With HSE06-D3(BJ)//r²SCAN+rVV10 with a CCSD(T) cluster correction, we obtain for the reaction N-SiH2(NMe2)* + NH3 → N-SiH2(NH2)* + HNMe2 (co-reactant's ligand exchange; following N-H* + SiH2(NMe2)2 → N-SiH2(NMe2)* + HNMe2; the grafted Si is bonded to one NH of the surface) on β-Si3N4(0001) surface with 6.0 NH2/nm² and 6.0 NH/nm² (in-plane supercell area of 1.50 nm²) (remark: r2SCAN+rVV10 missed its lab check on barriers) an activation energy from the adsorbed state of 1.58 eV, an E(TS) − E(separated reactants) of 1.31 eV and a back-reaction barrier from the surface-bound products of 1.41 eV. With GGA-PBEsol, we obtain for Ta substituting for W at the (211) twin boundary in C11b WSi2 (one solute atom per 0.85 nm²) (remark: not checked against measurements) a segregation energy at the most stable site, relative to a substitutional site in bulk WSi2 (negative = favorable segregation) of -0.25 eV. With LAK on r²SCAN geometries, we obtain for a Ga atom (neighbours O at 1.82, 1.82, 1.88 and 1.88 Å; nearest metal Ga at 3.03 Å; 3.62 Å from the defect) at an O vacancy holding two H (charge +1; as two H on metals; the missing O was bonded to 2 Ga and 1 Zn; nearest metals Ga at 1.8 Å, Ga at 2.2 Å, Zn at 2.3 Å, Ga at 2.9 Å and Ga at 3.2 Å) in non-crystalline Ga-Zn oxide of metal composition Ga:Zn = 5:1 (remark: a learned potential made the glass; the structure isn't a minimum in HSE06; this form is never the stable one in HSE06) a spin-up minus spin-down s-electron count in the atomic PAW sphere of -0.001 electrons, a p-orbital spin population in the atom's PAW sphere of 0.000 electrons and a d-projected spin population within the atomic PAW sphere of 0.001 electrons. With PBEsol on HSE06 geometries, we obtain for W on Al's site in wurtzite AlN (P63mc) (charge 0, spin 3/2, about Cs symmetry, nucleus: Al with 4 N at 1.88 to 1.90 Å, 3.2 Å from the atom with the most spin) (remark: the ground state is unsure; the isotropic part lacks core polarization) a ²⁷Al Fermi contact coupling A_iso of 8.74 MHz and an axial part b of the aluminum-27 hyperfine interaction (A∥ = A_iso + 2b) of 0.43 MHz. Calculations on a threefold-coordinated Si atom with one dangling bond and three O neighbours, near the interface between SiO2 and Si0.5Ge0.5(001) strained to the Si lattice (3.6 Å into the amorphous SiO2 from interface 2, total charge 0, reaction: Si-H + HF → Si-F + H2) with RPBE + transition-state theory with a kT/h prefactor (remark: one path at one site in one model; the reactants have a lower arrangement; not checked against measurements) yield a lg(kf/s⁻¹), ZPE-corrected, at 125 °C of 1.3 and a lg(kf/s⁻¹), ZPE-corrected, at 400 °C of 6.3. Calculations on a neutral P atom on C's site in 4H-SiC(11-20) surface covered with H atoms (in-plane supercell area of 1.07 nm²) with r²SCAN+rVV10 (remark: its k-points omit Γ, so the gap may be too wide) yield a highest occupied level of the slab (with P in the third atomic layer, relative to vacuum) of -2.64 eV, a lowest unoccupied level of the slab (with P in the third atomic layer, relative to vacuum) of -2.06 eV, a highest occupied level of the slab (with P in the fourth atomic layer, relative to vacuum) of -2.65 eV and a lowest unoccupied level of the slab (with P in the fourth atomic layer, relative to vacuum) of -2.08 eV. Calculations on an ordered alloy with Sc on 1 of 16 Mo sites in Mo (Im-3m) (neutral Mo15Sc cell of symmetry Pm-3m, in tension along [100], other stresses relaxed) with r²SCAN yield a true stress at 13.9% tensile strain of 28.9 GPa, a true stress at 15% tensile strain of 28.7 GPa, a true stress at 16.2% tensile strain of 28.2 GPa and a true stress at 17.5% tensile strain of 27.6 GPa. Calculations on the reaction SiH2Cl* → SiHCl* + H* (decomposition of an adsorbed fragment; the group's H moves to a surface Si atom that is two bonds from its site) at the two atoms of one dimer (Si-SiH2Cl and Si-Cl) on otherwise bare Si(001)-(2×1) strained +1.5% in plane (A = 2.44 nm² per surface cell) with HSE06-D3(BJ)//r²SCAN+rVV10 (remark: not checked against measurements; a bare dimer is flat rather than buckled in some state; on this stretched face a flat dimer may be lower; the reference surface relaxed to a lower form) yield a reaction energy to the product, at the best site found of -0.83 eV. With transition-state theory with Eckart tunneling on ωB97M-V//ωB97X-D3(BJ), we obtain for the gas-phase protolysis SiHBr3 + H2 → SiH2Br2 + HBr (remark: this method missed its lab check on rates) a base-10 logarithm of the limiting high-pressure rate constant k∞ in cm³ molecule⁻¹ s⁻¹ at 100 °C of -43.4, a base-10 logarithm of the limiting high-pressure rate constant k∞ in cm³ molecule⁻¹ s⁻¹ at 200 °C of -36.6, a base-10 logarithm of the limiting high-pressure rate constant k∞ in cm³ molecule⁻¹ s⁻¹ at 300 °C of -32.2 and a base-10 logarithm of the limiting high-pressure rate constant k∞ in cm³ molecule⁻¹ s⁻¹ at 400 °C of -29.1. With GGA-PBEsol, we obtain for a monolayer of GeSe isostructural with SnS (at -1% biaxial strain, in a form that is relaxed from a start with the two planes slid opposite ways, and the metals close together between the chalcogens, on the polar form's lattice) (remark: not checked against measurements) a total energy minus that of the polar form of 104.79 meV per 4-atom cell. Calculations on an added In atom (bonded to 5 O at 2.02 to 2.22 Å; 0.6 Å into the amorphous HfO2 from the interface) at In on Hf's site (charge +1; 0.6 Å into the amorphous HfO2 from the interface) in a stack of amorphous HfO2 on amorphous InGaZn4O7 with PBEsol ΔSCF on HSE06 geometries (remark: atoms' shifts narrowly missed their lab check; one small model of the interface; includes a wider rearrangement of the stack; includes this model's interface dipole) yield an In 3d chemical shift from the average binding energy in the bulk-like region of the amorphous InGaZn4O7 in the absence of the defect of -0.13 eV, an initial-state part of ΔEB(In 3d) w.r.t. the mean EB of interior sites in amorphous InGaZn4O7 with the defect absent of -0.18 eV and a final-state shift ΔEFS(In 3d) vs. the mean line inside a-InGaZn4O7 without the defect of 0.05 eV. Calculations on the ligand transfer F* + SnCl4 → Cl* + SnFCl3, which hands Cl to a top Zn atom (originally bonded to 5 F) on (110)-oriented ZnF2 surface (surface area of 1.65 nm² per cell) with r²SCAN+rVV10 (remark: the product has a lower form) yield a zero-point correction to ΔEr, non-interacting reactants to non-interacting products of 0.00 eV. Calculations on one Ne atom on free-standing monolayer 1H-MoS2 with a vacancy of one Mo and three of its S neighbours (cut from the upper face) (physisorbed above the sheet, at its energy minimum) with HSE06-D3(BJ) on r²SCAN+rVV10 geometries (remark: the defect has reconstructed, with an atom moved to another site) yield a calculated Γ–Γ electronic gap with 77 membrane atoms per supercell of 1.43 eV. Calculations on substitutional S on the O site near the interface of amorphous HfO2 on monolayer MoS2 (3-coordinated site (all Hf) in amorphous HfO2, 5.5 Å away from interface 2) with TASK (remark: one site in one model; shallow levels aren't counted; a more oxidized form may be more stable; its depth differs with its charge) yield an equilibrium charge state at EF = E_VBM of monolayer MoS2 of 4 e and a stable defect charge at EC − EF = 0 in 1L MoS2 of 0.00 e. Calculations on an In atom (bonded to 6 O at 2.12 to 2.24 Å) in amorphous InGaZnO4 cooled from the melt at 3 K/ps (non-defective cell, melt-quench realization 6) with HSE06 on r²SCAN geometries (remark: such values missed their lab check, which had only other elements; a learned potential made the glass; the sign means little, as η is near 1) yield a ¹¹⁵In NQCC (C_Q) of 92 MHz. Calculations on the protonolysis reaction AlF3 + (CH3)3CNH2 → Al((CH3)3CNH)F2 + HF in the gas phase with collision-limit rate theory on PW6B95-D3(BJ)//ωB97X-D3(BJ) (remark: the same calculation in ωB97M-V missed its lab check on rates; no saddle was found, and the real rate may be far lower; the pair may be trapped as a complex) yield a base-10 logarithm of an upper limit to the limiting high-pressure rate constant k∞ in cm³ molecule⁻¹ s⁻¹ at 100 °C of -20.8, a base-10 logarithm of an upper limit to the limiting high-pressure rate constant k∞ in cm³ molecule⁻¹ s⁻¹ at 200 °C of -18.6, a base-10 logarithm of an upper limit to the limiting high-pressure rate constant k∞ in cm³ molecule⁻¹ s⁻¹ at 300 °C of -17.2 and a base-10 logarithm of an upper limit to the limiting high-pressure rate constant k∞ in cm³ molecule⁻¹ s⁻¹ at 400 °C of -16.1. With HSE06-D3(BJ)//r²SCAN+rVV10, we obtain for the reaction NH2* + MeOH → OMe* + NH3 (surface group's replacement) on amorphous Si2N2O with 1.7 NH2, 3.4 OH and 3.4 NH per nm² (in-plane supercell area of 1.18 nm²) (remark: not checked against measurements; one patch of a glass that a learned potential made) a reaction energy at the best site found, after byproduct desorption and relative to the separated reactants of -0.57 eV. Calculations on the point defect Os_Mg in MgO (magnesium oxide) (charge +3, spin 3/2, about Oh symmetry, nucleus: O with 6 Mg at 2.08 to 2.14 Å, 3.6 Å from the atom with the most spin, mean of 8 alike) with PBEsol on HSE06 geometries yield an a_iso(¹⁷O) of -0.65 MHz, an anisotropic part b of the ¹⁷O hyperfine interaction (A∥ = a_iso + 2b) of -0.32 MHz, a quadrupolar coupling constant χ of oxygen-17 of -0.09 MHz and a Voronoi spin population of the atom of 0.007 electrons. Calculations on substitutional As on the Ga site near the interface of Al2O3 on In0.5Ga0.5As(110) (9.1 Å into the In0.5Ga0.5As from interface 2, the lower (110) face of In0.5Ga0.5As against Al2O3, at a site bonded to 4 As, Fermi level at the VBM of In0.5Ga0.5As, against grey As and α-Ga) with HSE (remark: one site in one model; a hybrid's energy for a metal is a doubtful reference; not checked against measurements) yield a formation energy, charge state +2 of 1.65 eV, a formation energy, charge state +1 of 1.84 eV and a formation energy, charge state 0 of 2.37 eV. Calculations on the reaction Al(CH3)2Cl2* + Cu* → Al(CH3)Cl2* + Cu(CH3)* on Al/Cu-terminated η2-CuAl(001) (axes b < c < a) with r²SCAN+rVV10//rev-vdW-DF2 (remark: this method puts whole depositions too far uphill) yield a reaction energy at infinite separation of the adsorbed species of -0.90 eV. Calculations on the MoCl5⁺ + hmds + 2 e⁻ channel of gas-phase electron-impact ionization of MoCl5(hmds) (hmds: bis(trimethylsilyl)amido) with r²SCAN-D4//ωB97X-D3(BJ) (remark: not checked against measurements) yield a 0 K thermochemical threshold energy of 10.29 eV. With RPBE on rescaled r²SCAN geometries, we obtain for cleavage along the (01-12) plane of Sb (antimony) (R-3m) (A7 crystal structure, cut where the interlayer distance is 2.92 Å) (remark: not checked against measurements) an unrelaxed cleavage energy (total for both faces) of 0.692 J m⁻² and a critical stress σc for rigid cleavage, estimated at the r²SCAN peak-stress opening of 5.79 GPa. Calculations on an O atom (bonded to 4 In; 3.08 Å from the defect) at an O vacancy (charge +2; the missing O was bonded to 4 In; nearest metals In at 2.3 Å, In at 2.5 Å, In at 2.7 Å, In at 2.8 Å and Zn at 3.1 Å) in non-crystalline In-Zn oxide of metal composition In:Zn = 1:1 with r²SCAN (remark: such values missed their lab check; a learned potential made the glass; includes a lasting rearrangement of the glass) yield a ¹⁷O QCC (C_Q) of 2.19 MHz and a quadrupolar asymmetry parameter ηQ of 0.67. With DD-PBE0 on HSE06 geometries, we obtain for Ag on Hf's site in monoclinic HfO2 (P21/c) (charge 0, spin 1/2, about C1 symmetry) an integrated spin density summed over all Ag sites of 0.00 electrons, an integrated spin density summed over all Hf sites of -0.03 electrons and an integrated spin density summed over all O sites of 1.02 electrons. With GGA-PBEsol, we obtain for layered hexagonal (held flat) Al0.67Sc0.33N with C on 4.17% of the anion sites and O on 4.17% of the anion sites (fully relaxed Al32Sc16C2N44O2 supercell, one special quasi-random structure) (remark: not checked against measurements) an energy referenced to the wurtzite polymorph of 53.5 meV per formula unit. With r²SCAN, we obtain for an unsupported (0001) film with a thickness of 0.71 nm, made of WC (tungsten carbide) (P-6m2) (5 atomic layers thick, W-terminated top and bottom, top side covered with 6.8 ordered N adatoms per nm²) a geometry-optimised interlayer separation (layers 1 and 2 from the top) of 1.438 Å, a geometry-optimised interlayer separation (layers 2 and 3 from the top) of 1.404 Å and a geometry-optimised interlayer separation (layers 3 and 4 from the top) of 1.452 Å. Calculations on a C atom (in C4H10Ga; bonded to 3 H and C; one of 2 alike) of reacted GaEt3 (split into C4H10Ga (on Ge) and C2H5 (on Si)) on bare Si0.5Ge0.5(100) in the p(2×2) buckled-dimer reconstruction (at a coverage of 0.82/nm²) with HSE06 ΔSCF on r²SCAN+rVV10 geometries (remark: not checked against measurements; one random arrangement of the alloy; other products may be lower) yield a C 1s core-level shift (CLS) referenced to the C atom with 3 H and one C as neighbors in an isolated GaEt3 molecule of -0.84 eV. Calculations on the reaction Ni(CH3CH(CH3)NCHCHNC(CH3)CH3)(iPr-dad)* → Ni(iPr-dad)* + CH3CH(CH3)NCHCHNC(CH3)CH3* on Al-terminated Ni2Al3(10-11) (iPr-dad: 1,4-diisopropyl-1,4-diazabutadiene) with harmonic transition-state theory on optB88-vdW//rev-vdW-DF2 (remark: the same calculation in rev-vdW-DF2 missed its lab check on barriers; no saddle, as the path falls straight to the products; a reactant or product has no intact minimum) yield a common logarithm of the rate constant of the back reaction in s⁻¹ per site, at 300 °C and unit coverages of 3.0. With DD-PBE0 on HSE06 geometries, we obtain for a Hf_Ge-Vac_O pair in alpha-quartz germanium dioxide (charge +1, spin 1/2, about C1 symmetry, nucleus: Ge with 3 O at 1.77 to 1.78 Å, with the most spin) (remark: this charge is never the stable one; the isotropic part lacks core polarization) a ⁷³Ge isotropic HF parameter a of -665 MHz and an anisotropic ⁷³Ge hyperfine coupling constant b (A∥ = a + 2b) of -23.0 MHz. Calculations on Ga on Zr's site next to Ta on Zr's site in monoclinic ZrO2 (P21/c) (charge -1, spin 1/2, about C1 symmetry, nucleus: Ta with 7 O at 2.02 to 2.22 Å, part of the defect and with the most spin) with DD-PBE0 on HSE06 geometries (remark: transition-metal guests' couplings missed their lab check; the orbital term is left out, and may be large; the isotropic part lacks core polarization) yield an axial component b of the ¹⁸¹Ta hyperfine tensor (A∥ = A_iso + 2b) of 71.4 MHz. With transition-state theory with Eckart tunneling on PBE0-D3(BJ)//ωB97X-D3(BJ), we obtain for the homogeneous gas-phase protolytic reaction between Si(OCH3)4 and HCOOH producing Si(OCH3)3(OCHO) and CH3OH (remark: the same calculation in ωB97M-V missed its lab check on rates) a base-10 logarithm of the limiting high-pressure rate constant k∞ in cm³ molecule⁻¹ s⁻¹ at 100 °C of -21.5, a base-10 logarithm of the limiting high-pressure rate constant k∞ in cm³ molecule⁻¹ s⁻¹ at 200 °C of -20.3, a base-10 logarithm of the limiting high-pressure rate constant k∞ in cm³ molecule⁻¹ s⁻¹ at 300 °C of -19.4 and a base-10 logarithm of the limiting high-pressure rate constant k∞ in cm³ molecule⁻¹ s⁻¹ at 400 °C of -18.8. With HISS, we obtain for a Si dangling bond (backed by three Si, a centre of the Pb family) near the interface of SiO2/Si(110) (0.9 Å into the Si from interface 1, total charge 0, reaction: Si• + NH3 → Si-NH2 + H) (remark: one path at one site in one model; the bonds that change differ from those named; the released atom ends up bonded, not free; the products have a lower arrangement; not checked against measurements) a reverse barrier of 0.46 eV.